Simulation summary

We ran r²SCAN on ZrTaSiGe [Pmmm] (remark: doubtful: it includes the strain energy of another functional's geometry) and found that its energy relative to the composition-weighted average of Zr2SiGe and Ta2SiGe in their Pmmm forms is 29.15 meV per atom.